First-principles data

lone Cu adatom on an Mo-doped Cu(111) surface (1/4 of top-layer sites substituted) | r²SCAN+rVV10 (remark: this method missed its lab check on metal adatoms; the added element's arrangement is assumed) | adsorption energy from the free atom (negative if bound) -3.423 eV